Relaxed structures from a DFT study of the aqueous oxidation of the Si-Si bond of Si(SiH3)3-SiH3 (a cluster model of silicon) by H2O2 with HF; 3 further explicit waters, its parts already together

They can include metastable forms and fragments. Learned potentials proposed many of the starting structures.

The reactants' complex (1 F, 21 H, 5 O and 5 Si atoms, singlet), relaxed in B3LYP-D4 in a continuum of water:
32
pbc="F F F"
Si -2.838 -0.108 3.341
Si -1.287 0.516 1.696
Si -0.073 -1.383 1.05
Si 0.195 2.087 2.609
Si -2.449 1.525 -0.075
O -0.824 0.133 -3.47
O -0.347 -0.297 -2.182
F 3.775 0.251 -1.296
O 3.441 -2.122 -1.416
O 1.105 -2.596 -2.584
O 1.408 1.575 -1.564
H -3.808 -1.098 2.802
H -3.598 1.08 3.816
H -2.144 -0.719 4.506
H 0.428 -2.069 2.272
H -0.931 -2.336 0.3
H 1.095 -1.016 0.214
H 0.965 1.497 3.736
H 1.158 2.537 1.567
H -0.54 3.279 3.112
H -3.181 0.517 -0.886
H -3.444 2.479 0.486
H -1.535 2.285 -0.965
H -1.694 0.516 -3.257
H 2.56 -2.32 -1.856
H 0.563 -1.776 -2.481
H 3.626 -0.772 -1.334
H 3.383 -2.502 -0.525
H 1.202 1.998 -0.716
H 1.202 -2.72 -3.54
H 2.277 1.135 -1.427
H 0.31 0.424 -1.934

The products' complex (1 F, 21 H, 5 O and 5 Si atoms, singlet), relaxed in B3LYP-D4 in a continuum of water:
32
pbc="F F F"
Si -0.285 0.637 3.114
Si -1.27 0.695 0.982
Si -3.312 1.864 1.102
Si -1.691 -1.484 0.194
Si -0.351 2.424 -1.426
O 1.023 -1.203 -2.988
O -0.208 1.464 -0.076
F 3.019 0.517 -2.211
O 1.648 -3.247 -1.267
O 2.477 0.63 0.115
O 2.391 -1.885 0.973
H 0.966 -0.165 3.101
H -1.25 0.003 4.051
H 0.027 2.009 3.594
H -4.163 1.171 2.105
H -3.108 3.272 1.533
H -4.017 1.862 -0.206
H -0.626 -2.433 0.601
H -2.988 -1.962 0.743
H -1.775 -1.464 -1.291
H -0.617 1.578 -2.613
H -1.474 3.371 -1.225
H 0.926 3.151 -1.588
H 0.177 -0.777 -2.779
H 1.55 0.949 0.142
H 1.706 -0.532 -2.772
H 1.363 -2.537 -1.896
H 0.851 -3.777 -1.11
H 2.088 -2.419 0.192
H 2.802 0.571 -1.189
H 1.681 -1.969 1.628
H 2.442 -0.31 0.466

An intermediate (1 F, 21 H, 5 O and 5 Si atoms, singlet), relaxed in B3LYP-D4 in a continuum of water:
32
pbc="F F F"
Si -1.028 0.607 -3.323
Si -0.246 -0.927 -1.732
Si 0.219 -2.854 -2.982
Si -2.175 -1.51 -0.534
Si 1.688 -0.115 -0.384
O -1.398 2.431 0.348
O -1.461 2.71 1.753
F 3.082 0.482 0.629
O -0.017 -1.34 2.763
O 0.113 1.176 3.271
O 2.521 1.78 2.843
H -1.457 1.881 -2.676
H 0.039 0.969 -4.302
H -2.192 0.126 -4.124
H 1.36 -2.632 -3.919
H -0.923 -3.338 -3.813
H 0.612 -3.993 -2.101
H -2.796 -0.332 0.136
H -3.243 -2.134 -1.37
H -1.865 -2.49 0.549
H 0.932 1.106 0.026
H 1.634 -1.341 0.468
H 2.564 -0.076 -1.585
H -0.529 1.985 0.251
H -0.479 1.714 2.67
H -1.154 3.635 1.814
H -0.896 -1.673 2.518
H 0.551 -1.545 1.997
H 0.015 0.183 3.037
H 1.106 1.455 3.087
H 2.641 2.73 2.687
H 2.782 1.331 1.996

An intermediate (1 F, 21 H, 5 O and 5 Si atoms, singlet), relaxed in B3LYP-D4 in a continuum of water:
32
pbc="F F F"
Si -0.829 -0.278 -3.476
Si -0.221 -0.225 -1.209
Si 1.548 -1.766 -1.298
Si -1.815 -1.794 -0.479
Si 2.195 2.116 -1.226
O -1.122 2.045 0.997
O -0.022 2.428 1.837
F 3.495 3.11 -1.416
O -2.372 0.344 2.755
O -0.449 -1.212 3.17
O 1.49 0.194 2.424
H -2.181 0.322 -3.706
H 0.103 0.513 -4.337
H -0.894 -1.633 -4.111
H 2.692 -1.289 -2.134
H 1.223 -3.133 -1.817
H 2.126 -1.992 0.065
H -3.139 -1.179 -0.156
H -2.123 -2.905 -1.433
H -1.393 -2.487 0.78
H 1.105 3.009 -0.789
H 2.614 1.146 -0.198
H 1.974 1.52 -2.555
H -0.708 1.426 0.308
H -0.542 -1.986 2.582
H 0.326 3.228 1.4
H -2.026 0.974 2.074
H -3.134 -0.095 2.344
H -1.29 -0.596 2.999
H 0.392 -0.668 2.842
H 1.056 1.03 2.13
H 1.922 -0.166 1.632
